Simulation summary

At the vdW-DF level, orthorhombic NiGe (Pnma) (+1.5% biaxial strain parallel to (001), zero out-of-plane strain) shows a computed electronic band gap of 0.0 eV.

At the DFT-PBE level, ordered Ge0.5Si2.5N4 (Pm) (+2% axial strain in the [010] direction) shows a computed electronic band gap of 3.6 eV.

At the DFT (LDA) level, zinc-blende GaP (F-43m) shows a computed electronic band gap of 1.5 eV. In the lab, GaP (F-43m) shows a band gap of 2.25 eV (zincblende, indirect).

According to DFT (LDA), ordered Ba0.5Ca0.5HfO3 (P4/mmm) (keeping the BaCaTi2O6 lattice) has a computed electronic band gap of 3.6 eV.

According to rev-vdW-DF2, MnBiTe3 (C2/m) (applied [001]–[010] shear of +1.5%) has a computed electronic band gap of 0.0 eV.

According to DFT-PBE, ScTaVCo (P4mm) (keeping the ScTaMnCo lattice) has a computed electronic band gap of 0.0 eV.

According to DFT-PBEsol, Zr2Al (I4/mcm) (biaxial ε_∥ = +0.8%, (001) plane) has a computed electronic band gap of 0.0 eV. Experimentally, unstrained Zr2Al (phase not stated) has a band gap of 0 eV (metallic, no gap).

According to DFT-PBE, SrSnPb2 (P4/mmm) (under an applied pressure of 1 GPa) has a computed electronic band gap of 0.0 eV.